B2GP-PLYP-D3(BJ)//ωB97X-D3(BJ) gives vapor-phase CHF2CHF splitting into neutral CHF2 and CHF fragments (parent molecule: 1,2,2-trifluoroethyl radical) (remark: not checked against measurements) a bond dissociation energy D_0 of 3.78 eV.
r2SCAN (VASP) predicts that aluminum replacing ruthenium at the intrinsic stacking fault on the (111) plane in Ru (Fm-3m) (remark: not checked against measurements; the reference site may not be converged) has a segregation energy at the site closest to the fault plane (negative = bound) of 0.300 eV and a segregation energy at the lowest-energy site near the fault (negative = bound) of -0.081 eV.
GGA-PBEsol predicts that the band of the Si-O stretch of OH bonded to Si (mixed with the motion of the slab's own bonds; one mode per cell) at the reacting site after the step O-Hf(C5H5)(NMe2)2* → O-HfH(C5H5)(NMe2)* + MeN=CH2 (earlier: HfCp(NMe2)3 binds at O-H and loses NMe2 as HNMe2) on α-cristobalite SiO2(101) surface with 4.9 single silanol groups per nm² (1.6 nm² cell) (remark: not checked against measurements; the product may have lower forms) has an infrared band strength per cell for out-of-plane polarisation of 46 km/mol.
GGA-PBEsol predicts that a single Ru adatom on Cu(100) with Ru in a quarter of its top layer (remark: the added element's arrangement is assumed) has a shortest adatom–Ru bond length at the global-minimum site of 2.22 Å, a h_ad at the global-minimum site (zero at the clean surface's outermost atom) of 1.53 Å, a q_Bader at the most stable adsorption site of -0.04 e and a magnitude of the adatom's Hirshfeld magnetic moment (spin only) at the lowest-energy site of 1.02 μ_B.